| Crystal | Symmetry | Case | Functional | Remark | Result | experimental value |
|---|---|---|---|---|---|---|
| RuAl2 | Fddd, #70 | antimony-for-ruthenium substitution (Sb_Ru), substituted fraction x = 1/8 | r²SCAN | - | a-axis length 4.709 angstrom; length of lattice vector b 8.141 angstrom; lattice parameter c 9.035 angstrom; average distance from the dopant site to its 10 nearest neighbors 2.780 angstrom; volume change per atom 5.011 % | - |
| GaAsO4 | C222_1, #20 | (110) surface, thickness t = 10.0 Å | HSE06 | - | EA 4.2 eV | - |
| LaN2 | Fm-3m, #225 | (110) surface, thickness t = 4.1 Å | r²SCAN | - | electronic DOS in a window of about ±0.2 eV centered on the Fermi energy 0.737 states/eV per atom | - |
| RbUAuSe3 | Cmcm, #63 | (110) surface, thickness t = 4.0 Å | LDA | - | valence band maximum below the vacuum level 3.8 eV | - |
| ScHf2Si2 | P4/mbm, #127 | (100) surface, thickness t = 14.0 Å | PBEsol | - | surface energy per unit area 2.3 J/m2 | - |
| Zr6CN2 | P-31m, #162 | neutral zirconium monovacancy (V_Zr), relative to the pure elements, supercell of 27 atoms | LDA | doubtful: it includes the strain energy of another functional's geometry | ΔE_f 4.1 eV | - |
| Rb | I4/mmm, #139 | (001) surface, thickness t = 5.3 Å | WC | doubtful | work function φ 0.4 eV | Rb (Im-3m): work function = 2.2 eV (polycrystal, preferred literature value) |
| AuSn2Sb | R-3m | - | r2SCAN+SOC | - | electronic DOS in a window of about ±0.4 eV centered on the Fermi energy 0.420 states/eV per atom | - |